Simulation summary

Hf$_4$Ir$_3$Cu (space group I4/mmm); r²SCAN; spectral position of the reflectivity minimum: 410 nm; reflectance at the local minimum of the reflection spectrum: 33 %
Zr$_3$PdPt$_2$InAl$_2$ (space group Amm2); r²SCAN; mean atomic volume: 18 Å3/atom
HfZr$_2$Pd (space group P4/mmm); r²SCAN; average QTAIM atomic volume of Hf: 22.0 Å³; average QTAIM atomic volume of Zr: 18.0 Å³; average QTAIM atomic volume of Pd: 22.9 Å³
YbFeF$_6$ (space group R-3); r²SCAN+U; electron effective mass m$_n$* (density of states): 19 m_e; effective DOS N$_c$ (T = 300 K): 2e+21 per cm³; energy separation to the opposite-spin conduction band minimum: 1.78 eV; valence-band hole effective mass: 17 m_e; effective hole mass for density of states calculations: 20 m_e; 300 K effective density of valence-band states N$_V$: 2.2e+21 per cm³
GaZrSe (space group I4/mmm); r²SCAN; ⟨ε$_2$^inter⟩ (800–2500 nm): 9.1
Na$_3$In$_3$SnS$_8$ (space group R-3m); r²SCAN; elastic constant C$_{11}$: 110 GPa; elastic constant C$_{12}$: 36.6 GPa; elastic constant C$_{13}$: 19.6 GPa; elastic constant C$_{33}$: 61.0 GPa; elastic constant C$_{44}$: 21.6 GPa; elastic constant C$_{14}$: -2.3 GPa
Pd$_3$Pt$_2$Ag$_3$ (space group Immm); r²SCAN; Pd 4d contribution to N(E$_F$) in states per eV per Pd atom: 0.72; Pt 5d contribution to N(E$_F$) in states per eV per Pt atom: 1.02; Ag 4d contribution to N(E$_F$) in states per eV per Ag atom: 0.12
Ca$_2$InSbP (space group P2$_1$/m); r²SCAN+rVV10; ω$_p$: 4.08 eV; square root of the mean-square Fermi velocity: 10.4 ×10⁵ m/s; λ × ρ$_0$: 32.2 ×10⁻¹⁶ Ω m²; smallest principal plasma frequency: 0.74 eV; maximum plasma frequency: 5.14 eV; ρλ along the most favorable axis: 20.4 ×10⁻¹⁶ Ω m²
CaLa$_2$PtAl$_3$Ge$_2$ (space group Amm2); r²SCAN; Re(ε) at 633 nm: 8.4; imaginary part of the relative permittivity at 633 nm: 24
SrVSeO$_6$ (space group P-31c); r²SCAN; shear modulus μ: 50.5 GPa; elastic modulus (E): 132 GPa; Poisson's ratio σ: 0.31; ρ: 4.52 g/cm^3; bulk modulus: 102 GPa; universal anisotropy: 1.7
C$_3$H$_{11}$ClNOP (space group P-1); r²SCAN+rVV10; elastic constant C$_{24}$: -1.3 GPa; elastic constant C$_{25}$: 0.5 GPa; elastic constant C$_{26}$: 1.9 GPa; elastic constant C$_{34}$: -0.3 GPa; elastic constant C$_{35}$: 4.1 GPa; elastic constant C$_{36}$: 0.3 GPa
Y$_6$IrSe$_3$S$_2$ (space group C2/m); r²SCAN; absorption cross section per unit volume of a small sphere in water from 400 to 700 nm: 23 μm²/μm³; absorption cross section per unit volume of a small sphere in water from 700 to 1350 nm: 14 μm²/μm³